Calculated properties

rhombohedral AlGa₇N₂As₆ (R3)
functional: PET-OMAD-S (machine-learned potential)
remark: without LO-TO splitting
highest-frequency Γ mode without LO–TO splitting: 577 1/cm